compound	space group	system	theory	remark	result	lab value
FeSn2 (iron distannide)	I4/mcm, #140	-	LDA (VWN)	not the ground state	density of states within about 0.4 eV of the Fermi energy 0.725 states/eV per atom; spin polarization near EF -31.53 %; largest single-site spin moment (m_max) 1.743 μ_B	ordered moment = 1.6 μB (tetragonal, for Fe, neutron diffraction)
BaAlGe	P-6m2	-	AM05	-	density of states within about 0.4 eV of the Fermi energy 0.529 states/eV per atom	-
Sr2MgAu3Al4	C222, #21	Tl replacing Al (site 1 of 3), 1 of 12 replaced	WC	-	density of states within about 0.4 eV of the Fermi energy 0.484 states/eV per atom	-
La2Zn2Al3	Cmcm, #63	Y replacing La (12-fold site), x_Y = 12.5%	r2SCAN	-	density of states within about 0.4 eV of the Fermi energy 0.488 states/eV per atom	-